In5AsSb4 (space group I-4), (100) surface, 5.1 Å film by r2SCAN+D4 -> conduction band minimum below the vacuum level 4.1 eV
Li5NbO5 (space group C2/c, no. 15), neutral Nb vacancy defect (VNb), 44-atom host supercell by DFT (r2SCAN) (remark: doubtful) -> calculated largest energy gap near the Fermi level 1.992 eV
magnesium metasilicate perovskite, substitutional Na impurity at the Mg site (NaMg), 1-in-8 replacement by r2SCAN+rVV10 -> calculated largest energy gap near the Fermi level 6.748 eV, calculated electronic gap between occupied and empty levels 0.000 eV [experiment: undoped MgSiO3 (enstatite, Pbca): band gap = 8.8 eV (300 K, normal-incidence specular reflectance)]
La4BiSb2Te (space group P-1, no. 2) by PET-OMat-S (machine-learned potential) -> formation energy per atom -1.3 eV per atom